| Crystal | Symmetry | System | Functional | Remark | Result |
|---|---|---|---|---|---|
| Ge–Si oxidation by H2SO5(aq) in SiGe modeled as the GeH(SiH3)2-SiH3 cluster | - | 3 further explicit waters, etchant at 1 mol/L, its parts already together, one-step oxidation | LC-ωPBE-D3(BJ)/SMD//B3LYP-D4 | this method missed its lab check; the change with temperature is unreliable; ωB97M-V's barriers for Ge and SiGe are far above those from measured etch rates | log10 of the Eyring rate constant per bond (s⁻¹) at 80 °C and 1 M preassociated etchant -10.9; log10 of the Eyring rate constant per bond (s⁻¹) at 130 °C and 1 M preassociated etchant -9.0 |
| gas-phase dissociative ionization e⁻ + Nb(iPr)Cl4 → Nb(iPr)Cl3⁺ + Cl + 2 e⁻ | - | - | r2SCAN-D4//ωB97X-D3(BJ) | not checked against measurements | thermochemical threshold Eth(0 K) 10.28 eV |
| dissociation of adsorbed SiIOCH(CH3)2 into adsorbed SiOCH(CH3)2 and adsorbed I on the Si-terminated (021) surface of C49-TiSi2 (indexed with a < c < b) | - | - | r2SCAN+rVV10//rev-vdW-DF2 | not checked against measurements | reaction energy for separately adsorbed reactants and products -0.79 eV |
| diamond cubic Si | Fd-3m | Se on Si's site next to interstitial Ni, charge +1, spin 1/2, about Cs symmetry, nucleus: Ni with 5 Si at 2.31 to 2.41 Å and 1 Se at 2.43 Å, part of the defect, 4.6 Å from the atom with the most spin | PBEsol on HSE06 geometries | transition-metal guests' couplings missed their lab check; probably depends on the cell's size | ⁶¹Ni isotropic hyperfine coupling constant a_iso -151 MHz; ⁶¹Ni anisotropic hyperfine coupling (A∥ − A_iso)/2 3.22 MHz |
| ZrCl4 adsorbed on hydroxylated α-Al2O3(0001), with 5.1 terminal OH and 5.1 bridging OH per nm² | - | coverage 0.73 per nm², intact | r2SCAN+rVV10 | a bond of the surface opens | adsorption-induced deformation energy of the surface 0.81 eV; adsorbate distortion energy 1.11 eV; interaction energy (E_int) of the distorted fragments, adsorbate and surface -3.98 eV; Ec^nl contribution to E_ads -0.51 eV; ΔZPE of adsorption 0.03 eV; highest normal-mode wavenumber of the adsorbate in the harmonic approximation 370 cm-1 |
| Ag (single atom) / free-standing pristine 1L InSe | - | at its deepest site | r2SCAN+rVV10 | - | out-of-plane distance from the center plane of the sheet 0.02 Å; Bader charge on the Ag atom -0.27 e; atomic moment of silver by Hirshfeld analysis 0.20 μ_B; N↑ − N↓ 1 μ_B; d_min(Ag–In) 2.79 Å |
| Ba4Ti3O10 (Ruddlesden-Popper) | - | (001) film at +2% biaxial strain, space group Fmm2, the ideal Ruddlesden-Popper cell's axes a ≤ b | PBEsol on r2SCAN+rVV10 geometries | not checked against measurements | mean Born effective charge Z*aa of Ba 2.75 e; avg. Ba Born effective charge (BEC, bb component) 2.75 e; average dynamical effective charge of barium in the c direction 2.84 e; mean Born effective charge Z*aa of Ti 5.49 e; avg. Ti Born effective charge (BEC, bb component) 5.49 e; average dynamical effective charge of titanium in the c direction 5.87 e |
| α-quartz SiO2(10-10) with 7.6 vicinal silanols per nm² | - | etch step (*O)2SiF2 + HF(g) + H2O(g) → (*O)SiF3 + *OH + H2O(g) (HF breaking the Si-O back bond, with H2O as the proton's relay; once the site has reacted with 1 HF), 1.31 nm² cell | RPBE//r2SCAN+rVV10 | r2SCAN+rVV10 missed its lab check on barriers; a lower path may exist | activation energy Ea with respect to the adsorbed reactant state 1.84 eV; ΔE‡ measured from the separated reactants 1.03 eV; activation energy of the reverse reaction starting from the adsorbed products 0.64 eV |